Computed values

formula  system  theory  remark  result
In-Ga-Zn oxide (amorphous, 1:3:6 metal atomic ratio)  O atom (bonded to 2 Ga and 1 Zn at 1.85 to 1.96 Å), defect-free, melt-quenched sample 3  DFT (r2SCAN)  such values missed their lab check; a learned potential made the glass  ¹⁷O quadrupole coupling constant (C_Q) 5.22 MHz; EFG tensor asymmetry 0.74
amorphous indium-zinc oxide (1:1 In:Zn)  O atom (bonded to 3 Zn; 3.62 Å from the defect) at an O vacancy holding one H (charge +1; as H on metal; the missing O was bonded to 2 In and 1 Zn; nearest metals Zn at 1.9 Å, In at 1.9 Å, In at 2.1 Å, Zn at 3.4 Å and Zn at 3.5 Å)  DFT (r2SCAN)  such values missed their lab check; a learned potential made the glass  ¹⁷O quadrupole coupling constant (C_Q) 4.34 MHz; EFG tensor asymmetry 0.58
non-crystalline InGaZnO₄ formed by cooling at 270 kelvin per picosecond  O atom (bonded to 2 In and 2 Zn; 2.40 Å from the defect) at interstitial H (charge -1; as H on metal; nearest metals Ga at 1.8 Å, Zn at 1.8 Å, Zn at 2.0 Å, Ga at 2.7 Å and In at 3.5 Å)  LAK on r²SCAN geometries  such values missed their lab check; a learned potential made the glass; usually not the lowest form at this charge  ¹⁷O quadrupole coupling constant (C_Q) 1.64 MHz
amorphous In-Ga-Zn oxide (In:Ga:Zn = 2:1:1)  O atom (bonded to 1 In, 1 Ga and 1 Zn; 3.24 Å from the defect) at an O vacancy (charge +2; the missing O was bonded to 1 In and 2 Ga; nearest metals Ga at 2.3 Å, In at 2.5 Å, Ga at 2.6 Å, In at 3.1 Å and In at 3.6 Å)  HSE06 on r²SCAN geometries  such values missed their lab check; a learned potential made the glass  ¹⁷O quadrupole coupling constant (C_Q) 4.96 MHz
amorphous In-Ga-Zn oxide (In:Ga:Zn = 3:1:2)  O atom (bonded to 2 In and 1 Ga; to 3 In and 1 Ga without the defect; 3.64 Å from the defect) at an O vacancy (charge 0; the missing O was bonded to 3 In; nearest metals In at 1.3 Å, In at 1.9 Å, In at 2.6 Å, In at 3.6 Å and Zn at 3.8 Å)  HSE06 on r²SCAN geometries  such values missed their lab check; a learned potential made the glass  ¹⁷O quadrupole coupling constant (C_Q) 3.91 MHz
amorphous In-Ga oxide (In:Ga = 1:1)  O atom (bonded to 2 In and 2 Ga; 2.76 Å from the defect) at an O vacancy (charge +2; the missing O was bonded to 2 In and 1 Ga; nearest metals In at 2.2 Å, In at 2.4 Å, Ga at 2.8 Å, Ga at 3.1 Å and Ga at 3.4 Å)  DFT (r2SCAN)  such values missed their lab check; a learned potential made the glass; includes a lasting rearrangement of the glass  ¹⁷O quadrupole coupling constant (C_Q) -2.79 MHz; EFG tensor asymmetry 0.41
amorphous Ga-Zn oxide (Ga:Zn = 1:2)  O atom (bonded to 1 Ga and 3 Zn; 2.79 Å from the defect) at interstitial H (charge -1; as H on metal; nearest metals Zn at 1.6 Å, Zn at 1.8 Å, Ga at 2.8 Å, Ga at 2.9 Å and Ga at 3.1 Å)  HSE06 on r²SCAN geometries  such values missed their lab check; a learned potential made the glass; usually not the lowest form at this charge  ¹⁷O quadrupole coupling constant (C_Q) 2.30 MHz
In-Ga-Zn oxide (amorphous, 1:1:2 metal atomic ratio)  O atom (bonded to 1 Ga and 2 Zn at 1.81 to 2.00 Å), defect-free, melt-quenched sample 3  HSE06 on r²SCAN geometries  such values missed their lab check; a learned potential made the glass  ¹⁷O quadrupole coupling constant (C_Q) 4.36 MHz